Computed values

Task: estimate the transition-state theory with Eckart tunneling on PW6B95-D3(BJ)//ωB97X-D3(BJ) result for the gas-phase protolysis SiH3N(CH3)2 + N2H4 → SiH3NHNH2 + HN(CH3)2 (remark: the same calculation in ωB97M-V missed its lab check on rates).
Answer: common logarithm of the high-pressure limiting rate coefficient in cm³ molecule⁻¹ s⁻¹ at 100 °C -28.4, common logarithm of the high-pressure limiting rate coefficient in cm³ molecule⁻¹ s⁻¹ at 200 °C -25.7, common logarithm of the high-pressure limiting rate coefficient in cm³ molecule⁻¹ s⁻¹ at 300 °C -23.8 and common logarithm of the high-pressure limiting rate coefficient in cm³ molecule⁻¹ s⁻¹ at 400 °C -22.4

Task: estimate the transition-state theory with Eckart tunneling on PW6B95-D3(BJ)//ωB97X-D3(BJ) result for the gas-phase reaction MoCl5 + HOSiH2OSiH2OH → Mo(OSiH2OSiH2OH)Cl4 + HCl (path: proton relay through the neighboring OH; second reactant: a molecular model of a pair of neighbouring silanols; surface modeled: silica) (remark: not checked against measurements; the direct proton transfer may be lower; overstated, as the saddle lies below the reactants).
Answer: common logarithm of the high-pressure limiting rate coefficient in cm³ molecule⁻¹ s⁻¹ at 100 °C -15.7, common logarithm of the high-pressure limiting rate coefficient in cm³ molecule⁻¹ s⁻¹ at 200 °C -16.0, common logarithm of the high-pressure limiting rate coefficient in cm³ molecule⁻¹ s⁻¹ at 300 °C -16.2 and common logarithm of the high-pressure limiting rate coefficient in cm³ molecule⁻¹ s⁻¹ at 400 °C -16.3

Task: estimate the transition-state theory with Eckart tunneling on PBE0-D3(BJ)//ωB97X-D3(BJ) result for the gas-phase reaction CoCp2 + Si(NH2)4 → Co(NHSi(NH2)3)Cp + CpH (second reactant: a molecular model of an amino group; surface modeled: silicon nitride) (remark: not checked against measurements; another of the model's groups binds in the highest saddle, which may lie too low; needs a change of spin, so may be far slower).
Answer: common logarithm of the quartet-path rate coefficient (cm³ molec⁻¹ s⁻¹) in the high-pressure limit (HPL) at 100 °C -24.1, common logarithm of the quartet-path rate coefficient (cm³ molec⁻¹ s⁻¹) in the high-pressure limit (HPL) at 200 °C -22.0, common logarithm of the quartet-path rate coefficient (cm³ molec⁻¹ s⁻¹) in the high-pressure limit (HPL) at 300 °C -20.6 and common logarithm of the quartet-path rate coefficient (cm³ molec⁻¹ s⁻¹) in the high-pressure limit (HPL) at 400 °C -19.6

Q: What does transition-state theory with Eckart tunneling on ωB97M-V//ωB97X-D3(BJ) give for the gas-phase protolysis SiH2I2 + HCl → SiH2ClI + HI (remark: this method missed its lab check on rates)?
A: The common logarithm of the high-pressure limiting rate coefficient in cm³ molecule⁻¹ s⁻¹ at 100 °C is -33.1, the common logarithm of the high-pressure limiting rate coefficient in cm³ molecule⁻¹ s⁻¹ at 200 °C is -28.8, the common logarithm of the high-pressure limiting rate coefficient in cm³ molecule⁻¹ s⁻¹ at 300 °C is -25.9 and the common logarithm of the high-pressure limiting rate coefficient in cm³ molecule⁻¹ s⁻¹ at 400 °C is -23.9.

Task: estimate the transition-state theory with Eckart tunneling on PW6B95-D3(BJ)//ωB97X-D3(BJ) result for the gas-phase reaction Si(OCH3)3(CH2CH2CH3) + C6H5OH → Si(OCH3)2(OC6H5)(CH2CH2CH3) + CH3OH (second reactant: a molecular model of a phenolic hydroxyl; surface modeled: an oxidised carbon mask, or a resist) (remark: not checked against measurements).
Answer: common logarithm of the high-pressure limiting rate coefficient in cm³ molecule⁻¹ s⁻¹ at 100 °C -29.3, common logarithm of the high-pressure limiting rate coefficient in cm³ molecule⁻¹ s⁻¹ at 200 °C -26.7, common logarithm of the high-pressure limiting rate coefficient in cm³ molecule⁻¹ s⁻¹ at 300 °C -24.9 and common logarithm of the high-pressure limiting rate coefficient in cm³ molecule⁻¹ s⁻¹ at 400 °C -23.7

Task: estimate the transition-state theory with Eckart tunneling on ωB97M-V//ωB97X-D3(BJ) result for the gas-phase ligand-exchange reaction Ga(CH3)3 + SiH(CH3)3 → GaH(CH3)2 + Si(CH3)4 (remark: not checked against measurements).
Answer: common logarithm of the high-pressure limiting rate coefficient in cm³ molecule⁻¹ s⁻¹ at 100 °C -32.3, common logarithm of the high-pressure limiting rate coefficient in cm³ molecule⁻¹ s⁻¹ at 200 °C -28.8, common logarithm of the high-pressure limiting rate coefficient in cm³ molecule⁻¹ s⁻¹ at 300 °C -26.4 and common logarithm of the high-pressure limiting rate coefficient in cm³ molecule⁻¹ s⁻¹ at 400 °C -24.7

Q: What does transition-state theory with Eckart tunneling on r²SCAN-D4//ωB97X-D3(BJ) give for the gas-phase reaction Hf(CH3)2Cp2 + cyclo[NHSiH2NHSiH2] → Hf(cyclo[NSiH2NHSiH2])(CH3)2Cp + CpH (second reactant: a molecular model of a silazane ring of two Si; surface modeled: silicon nitride) (remark: not checked against measurements; a structure keeps a stray imaginary mode)?
A: The common logarithm of the high-pressure limiting rate coefficient in cm³ molecule⁻¹ s⁻¹ at 100 °C is -30.3, the common logarithm of the high-pressure limiting rate coefficient in cm³ molecule⁻¹ s⁻¹ at 200 °C is -27.2, the common logarithm of the high-pressure limiting rate coefficient in cm³ molecule⁻¹ s⁻¹ at 300 °C is -25.2 and the common logarithm of the high-pressure limiting rate coefficient in cm³ molecule⁻¹ s⁻¹ at 400 °C is -23.7.

Task: estimate the transition-state theory with Eckart tunneling on r²SCAN-D4//ωB97X-D3(BJ) result for the gas-phase reaction HfCpCl3 + Si(OCH3)(OSiH3)3 → Hf(OSi(OSiH3)3)CpCl2 + CH3Cl (second reactant: a molecular model of a methoxy group; surface modeled: silica) (remark: not checked against measurements).
Answer: common logarithm of the high-pressure limiting rate coefficient in cm³ molecule⁻¹ s⁻¹ at 100 °C -42.4, common logarithm of the high-pressure limiting rate coefficient in cm³ molecule⁻¹ s⁻¹ at 200 °C -37.2, common logarithm of the high-pressure limiting rate coefficient in cm³ molecule⁻¹ s⁻¹ at 300 °C -33.8 and common logarithm of the high-pressure limiting rate coefficient in cm³ molecule⁻¹ s⁻¹ at 400 °C -31.3

Task: estimate the transition-state theory with Eckart tunneling on PW6B95-D3(BJ)//ωB97X-D3(BJ) result for the gas-phase insertion reaction of SiCl2 with SiH2I2 giving SiH2ISiCl2I (remark: the same calculation in ωB97M-V missed its lab check on rates; may be far slower at low pressure).
Answer: common logarithm of the high-pressure limiting rate coefficient in cm³ molecule⁻¹ s⁻¹ at 100 °C -17.9, common logarithm of the high-pressure limiting rate coefficient in cm³ molecule⁻¹ s⁻¹ at 200 °C -17.3, common logarithm of the high-pressure limiting rate coefficient in cm³ molecule⁻¹ s⁻¹ at 300 °C -16.9 and common logarithm of the high-pressure limiting rate coefficient in cm³ molecule⁻¹ s⁻¹ at 400 °C -16.6

Task: estimate the transition-state theory with Eckart tunneling on PBE0-D3(BJ)//ωB97X-D3(BJ) result for the gas-phase addition Mo((CH3)3CN)2(N(CH3)2)2 + H2 → MoH((CH3)3CNH)((CH3)3CN)(N(CH3)2)2 (remark: not checked against measurements; may be far slower at low pressure).
Answer: common logarithm of the high-pressure limiting rate coefficient in cm³ molecule⁻¹ s⁻¹ at 100 °C -33.3, common logarithm of the high-pressure limiting rate coefficient in cm³ molecule⁻¹ s⁻¹ at 200 °C -29.2, common logarithm of the high-pressure limiting rate coefficient in cm³ molecule⁻¹ s⁻¹ at 300 °C -26.5 and common logarithm of the high-pressure limiting rate coefficient in cm³ molecule⁻¹ s⁻¹ at 400 °C -24.4

Q: What does transition-state theory with Eckart tunneling on r²SCAN-D4//ωB97X-D3(BJ) give for the gas-phase ligand exchange Rh(CH2CHCH2)3 + SiCl4 → Rh(CH2CHCH2)2Cl + SiCl3CH2CHCH2 (remark: not checked against measurements; part of the path wasn't followed, so the barrier may be higher)?
A: The common logarithm of the high-pressure limiting rate coefficient in cm³ molecule⁻¹ s⁻¹ at 100 °C is -30.4, the common logarithm of the high-pressure limiting rate coefficient in cm³ molecule⁻¹ s⁻¹ at 200 °C is -27.3, the common logarithm of the high-pressure limiting rate coefficient in cm³ molecule⁻¹ s⁻¹ at 300 °C is -25.2 and the common logarithm of the high-pressure limiting rate coefficient in cm³ molecule⁻¹ s⁻¹ at 400 °C is -23.7.

Q: What does transition-state theory with Eckart tunneling on PBE0-D3(BJ)//ωB97X-D3(BJ) give for the gas-phase ligand exchange Ir(acac)(CO)2 + AlH3 → IrH(CO)2 + AlH2(acac) (acac: acetylacetonate) (remark: not checked against measurements; in ωB97M-V at 300 °C it's limited by collisions, so only an upper bound; part of the path wasn't followed, so the barrier may be higher; overstated, as the saddle lies below the reactants)?
A: The common logarithm of the high-pressure limiting rate coefficient in cm³ molecule⁻¹ s⁻¹ at 100 °C is -9.4, the common logarithm of the high-pressure limiting rate coefficient in cm³ molecule⁻¹ s⁻¹ at 200 °C is -9.3, the common logarithm of the high-pressure limiting rate coefficient in cm³ molecule⁻¹ s⁻¹ at 300 °C is -9.5 and the common logarithm of the high-pressure limiting rate coefficient in cm³ molecule⁻¹ s⁻¹ at 400 °C is -9.8.